bare, unpassivated (10-10) AlN, N atom (in C2H6N; bonded to 2 C, and to Al of the surface) of the adsorbed product of the step SiMe3(NMe2) → SiMe3* + NMe2*, surface coverage 1.08 nm⁻² / HSE06 ΔSCF on r2SCAN+rVV10 geometries (remark: not checked against measurements; the product may have lower forms) / N 1s CLS (reference: N bonded to 2 C and 1 Si in gaseous TMSDMA) -1.60 eV
amorphous In-Ga-Zn-O (In:Ga:Zn = 1:1:2), Zn atom (bonded to 4 O; 3.85 Å from the defect) at an O vacancy holding two H (charge 0; as two H on metals; the missing O was bonded to 2 In and 2 Zn; nearest metals Zn at 2.1 Å, Zn at 2.2 Å, In at 2.2 Å, In at 2.5 Å and Zn at 3.5 Å) / HSE06 on r2SCAN geometries (remark: such values missed their lab check; a learned potential made the glass) / zinc-67 quadrupolar coupling C_Q 19.3 MHz
adlayer of N(CH<sub>3</sub>)<sub>2</sub> on the Al-terminated (110) surface of Al<sub>3</sub>Ta, in-plane cell area 1.4 nm² / rev-vdW-DF2 (remark: the surface itself rearranges; at best metastable in rev-vdW-DF2; a forced packing, past saturation; may be far too high, as forms that rebuild the surface were set aside) / work function at a coverage of 7.2 per nm² 3.43 eV
P on Se's site in free-standing monolayer SnSe (puckered) / r2SCAN+rVV10 + spin-orbit coupling (remark: a shallow level, mostly set by the cell's size; depends on the cell's size; such values missed their lab check) / (0/−) thermodynamic transition level above the valence band edge 0.27 eV / (0/−) thermodynamic transition level below the conduction band edge 1.03 eV / vacuum-referenced (0/-1) charge transition level -4.37 eV
gas-phase reaction ZnHCl → Zn + HCl / ωB97M-V//PBE0-D3(BJ) (remark: not checked against measurements; the program warned about an electronic state) / single-step enthalpy barrier at 298 K 292.2 kJ mol⁻¹ / Gibbs free energy of activation at 298 K and 1 bar (one step) 286 kJ mol⁻¹ / Gibbs free energy of activation at 500 K and 1 bar (one step) 283 kJ mol⁻¹ / Gibbs free energy of activation at 700 K and 1 bar (one step) 280 kJ mol⁻¹
freestanding (110)-oriented tetragonal ZrO<sub>2</sub> (P42/nmc) thin film with a thickness of 6 cation layers, planes indexed using lattice constants 3.6, 3.6, 5.2 Å, surface oxygen replaced by NH, 2 on each face of the 26 Å² cell / HSE06 on r2SCAN+rVV10 geometries (remark: not checked against measurements; it may have no barrier to the lower form; sensitive to the arrangement of H; only metastable; the k-mesh can miss a band edge) / average ionization potential of the two surfaces 6.17 eV / depth of the conduction band minimum below the vacuum level, averaged over both faces 2.01 eV / theoretical band-gap energy (counting any surface states) 4.16 eV
the gas-phase dissociation IrCl(NH2) → IrCl + NH2 / ωB97M-V//ωB97X-D3(BJ) (remark: not checked against measurements; a ground state's spin is unsure) / bond cleavage energy at 0 K 3.37 eV
O-site vacancy in 5:1 In:Zn amorphous oxide (cation atomic ratio), Fermi energy at E<sub>C</sub>, chemical potential set by ½O<sub>2</sub> / HSE06 (relaxed in HSE06) (remark: a learned potential made the glass; not checked against measurements; some of its traps are shallow in r2SCAN, and may ionise in a larger cell) / site-to-site standard deviation of the formation energy in charge state 0 0.53 eV
Cl adsorbed on a freestanding MoSe<sub>2</sub> monolayer, coverage of 0.66 nm⁻² / r2SCAN+rVV10 (remark: not checked against measurements) / E<sub>ads</sub> (negative for stable adsorption) -1.01 eV / adsorption energy E<sub>ads</sub>, with ½ E(Cl<sub>2</sub>) as the adsorbate reference 0.30 eV
silicon (Si) (Fd-3m, No. 227), zinc interstitial at the Lomer edge dislocation, Burgers vector 1/2⟨110⟩, line along ⟨110⟩, glide plane (001), core structure: 5/7 ring, one defect per 15.4 Å of line / r2SCAN (remark: the crystal between the cell's cores is strongly sheared) / shortest interatomic distance from Zn in the bulk crystal (charge state +1) 2.46 Å / Lowdin charge of Zn, bulk defect in charge state +1 1.24 e / Hirshfeld magnetic moment of Zn in the bulk in charge state +1 0.15 μ_B
amorphous Hf2Si2O5N2, reaction Hf-N + H2O → Hf-OH + H-N of one molecule with one Hf-N bond, at one 2.08 Å bond picked for a low transition state and for a low product, with the attacked Hf bonded to 3 N and 2 O, and the leaving N to 1 Si and 2 Hf at angles of 97° and 117° to the bond / transition-state theory on r2SCAN+rVV10 (remark: not checked against measurements; a learned potential made the glass; other bonds change too; may be several orders of magnitude too high; the search is unsure in glasses with a metal; the attacked bond doesn't fully break; no tunnelling or back reaction) / lg r at 25 °C (reaction frequency r per bond in s⁻¹, gas uptake equilibrated at 1 bar) 12.2
C<sub>2</sub>H<sub>4</sub>* → 2 CH<sub>2</sub>* on Ni(111) / optB88-vdW//rev-vdW-DF2 (remark: not checked against measurements) / ΔE of reaction with adsorbates at infinite separation 0.50 eV